| formula | symmetry | system | theory | remark | nuclear quadrupole coupling constant of ¹⁷O [MHz] | net spin within the atom's Voronoi cell [electrons] |
|---|---|---|---|---|---|---|
| HfO2 | Pca21 | N on O's site, charge +2, spin 1/2, on the O site with 3 Hf at a mean 2.10 Å, about C1 symmetry, nucleus: O with 1 N at 1.39 Å and 3 Hf at 2.21 to 2.42 Å, 1.39 Å from the atom with the most spin | r²SCAN on HSE06 geometries | the electron may be partly the host's own | -11.3 | 0.132 |